Computed values

Within DFT-PBEsol, CNTi3V (space group Imm2) is found to have a density of electronic states g(E) within roughly 0.2 eV on either side of the Fermi level of 0.508 states/eV per atom, a G_VRH of 110.1 GPa, a Hill-averaged Young's modulus of 277.6 GPa, a Voigt-Reuss-Hill Poisson ratio ν_VRH of 0.261, a polycrystalline longitudinal sound velocity of 8.235 km s⁻¹ and an aggregate shear-wave velocity VS of 4.684 km s⁻¹.
Within DFT-PBEsol, TiW3 (space group Ama2) (on the lattice of W3Mo) (remark: doubtful) is found to have a density of electronic states g(E) within roughly 0.2 eV on either side of the Fermi level of 0.901 states/eV per atom.
Within SCAN+rVV10, W4C3 (space group Cmmm) is found to have a density of electronic states g(E) within roughly 0.2 eV on either side of the Fermi level of 0.325 states/eV per atom.
CaGePtSi2 (space group I4mm) was studied in DFT-PBEsol, where its density of electronic states g(E) within roughly 0.2 eV on either side of the Fermi level equals 0.268 states/eV per atom, its G_VRH equals 39.78 GPa, its Hill-averaged Young's modulus equals 105.9 GPa, its C11 equals 146.6 GPa, its C12 equals 73.15 GPa and its C13 equals 82.99 GPa.
NbNiSi (space group P63mc) was studied in SOGGA, where its density of electronic states g(E) within roughly 0.2 eV on either side of the Fermi level equals 0.590 states/eV per atom.
InScTe2 (space group P6_3/mmc) was studied in DFT (LDA), where its density of electronic states g(E) within roughly 0.2 eV on either side of the Fermi level equals 0.185 states/eV per atom, its G_VRH equals 26.39 GPa, its Hill-averaged Young's modulus equals 65.29 GPa, its C11 equals 68.22 GPa, its C12 equals 23.20 GPa and its C13 equals 27.17 GPa.
Within rMS-RPBEl, CuHfZr2 (space group P4/mmm) (+0.8% biaxial strain in the (001) plane) is found to have a density of electronic states g(E) within roughly 0.2 eV on either side of the Fermi level of 0.868 states/eV per atom, a mean Fermi velocity ⟨vF⟩ of 2.845 10⁵ m/s, an E(ε) − E(0) of 1.072 meV per atom and an average in-plane stress (σxx + σyy)/2 (tensile > 0) of 1.236 GPa.
Within HSE03, Ni8Sn (space group I4/mmm) (remark: doubtful: it relaxed to a cell whose proportions differ from the given one's by over 8%) is found to have a density of electronic states g(E) within roughly 0.2 eV on either side of the Fermi level of 0.374 states/eV per atom, a DOS spin polarization near EF of -23.88 % and a largest local magnetic moment (spin contribution) of 0.819 μB.
O4Sc4Ti (space group I4/m) (on the lattice of Sc4TiN4) was studied in DFT (LDA), where its density of electronic states g(E) within roughly 0.2 eV on either side of the Fermi level equals 0.656 states/eV per atom.
Within WC, Co3NiV2 (space group Cmmm) (at 2.5 GPa) is found to have a density of electronic states g(E) within roughly 0.2 eV on either side of the Fermi level of 1.149 states/eV per atom.
Within hybrid DFT (HSE06), As2LaTa (space group R-3m) is found to have a density of electronic states g(E) within roughly 0.2 eV on either side of the Fermi level of 0.314 states/eV per atom and a mean Fermi velocity ⟨vF⟩ of 4.921 10⁵ m/s.
Within DFT (LDA), TiRhNi2 (space group I4/mmm) (at 4.5 GPa) is found to have a density of electronic states g(E) within roughly 0.2 eV on either side of the Fermi level of 1.296 states/eV per atom, a mean Fermi velocity ⟨vF⟩ of 1.845 10⁵ m/s, a DOS spin polarization near EF of -10.58 % and a largest local magnetic moment (spin contribution) of 0.118 μB.
Within DFT (LDA), InCrO2 (space group R-3m) (+1.5% biaxial strain in the (11-20) plane) is found to have a density of electronic states g(E) within roughly 0.2 eV on either side of the Fermi level of 0.401 states/eV per atom, a mean Fermi velocity ⟨vF⟩ of 2.204 10⁵ m/s and a largest local magnetic moment (spin contribution) of 2.539 μB.
PTaTi (space group Pmmn) was studied in vdW-DF-cx, where its density of electronic states g(E) within roughly 0.2 eV on either side of the Fermi level equals 0.537 states/eV per atom.
L12 NbZn3 was studied in DFT (r2SCAN), where its density of electronic states g(E) within roughly 0.2 eV on either side of the Fermi level equals 0.330 states/eV per atom, its mean Fermi velocity ⟨vF⟩ equals 5.724 10⁵ m/s, its intraband plasma frequency ωp (isotropic average) equals 4.617 eV and its bulk resistivity × MFP, directional mean equals 14.91 10⁻¹⁶ Ω m².
Within HSE12s+SOC, Zr3TaCN3 (space group Amm2) (remark: doubtful: the k-mesh, or the interpolation on it, may be too coarse) is found to have a density of electronic states g(E) within roughly 0.2 eV on either side of the Fermi level of 0.239 states/eV per atom.